First-principles data

Crystal; Symmetry; Theory; Result
C7H9CuIN; C2/c; r²SCAN+rVV10; "occupation n_2p per C atom 2.7; centre of gravity of the occupied C 2p states with respect to the top of the valence band -6.19 eV; occupation n_5p per I atom 5.5; centre of gravity of the occupied I 5p states with respect to the top of the valence band -2.99 eV"
TiMnGe; P-62m; r²SCAN; "fractional change in magnetic moment per fractional change in volume 1.17; bulk modulus of elasticity 113 GPa"
MoCr2B4; Immm; r²SCAN; largest spin magnetic moment in an atom-centered sphere 1.70 Bohr magnetons
V2W3Al; C2/m; r²SCAN; bulk modulus B 233 GPa